Simulation summary

RPBE//r²SCAN+rVV10 run on Si(111) terminated with one H per outermost Si atom, etch step (*Si)3SiCl + Cl2(g) → (*Si)2SiCl2 + *SiCl (Cl2 breaking the Si-Si back bond), cell area 1.15 nm² (remark: r2SCAN+rVV10 missed its lab check on barriers; a ligand bridges two atoms, which the equation doesn't show; a lower path may exist; other bonds change too) finished: reverse activation barrier, Ea,rev = 0.76 eV
HSE06-D3(BJ)//r²SCAN+rVV10 with a CCSD(T) cluster correction run on amorphous SiO₂ with 4.1 F/nm², etch step (*O)2SiF2 + F(g) → (*O)SiF3 + *O• (F• breaking the Si-O back bond, from the Si side), one Si at the site coordinated before the step to F at 1.56 and 1.58 Å and O at 1.60 and 1.61 Å, 1.45 nm² simulation cell (remark: this method missed its lab check on barriers; one patch of a glass that a learned potential made; one site of one small amorphous model; semilocal DFT tends to lower or remove radicals' barriers; the saddle covers only a later part of the step; the saddle covers only part of the step; the surface is metastable, as it has a lower form) finished: reverse activation barrier, Ea,rev = 0.78 eV
HSE06 run on Si dangling bond (backed by two Si and one O) near the interface of SiO2 on Si(001) (model 3), 0.7 Å into the Si from interface 2, total charge +1, reaction: Si-H → bare Si + H in a nearby bond (remark: one path at one site in one model; this method missed its lab check) finished: reverse energy barrier = 0.73 eV